Computed values

crystal & system & functional & remark & mixing energy relative to isostructural YCl and YF sheets [meV atom⁻¹] \\
\hline
Y4ClF3 & sheet & GGA-PBE & doubtful: the cell and its end members may not have kept one structure & -32.04 \\